{"formula": "W4Se5Te3", "sg": "No. 156", "case": "substitutional Sb impurity at the W site (SbW) (site 2 of 4), substitution level 1/12", "xc": "DFT (LDA)", "remark": "doubtful: it includes the strain energy of another functional's geometry", "substitution energy [eV]": 3.67}